fourfold vacancy beside Sr in HfO2 at Δμ(O) = −2 eV
functional: VASP (PBEsol, Makov-Payne)
correlation energy U of the defect center: 0.552 eV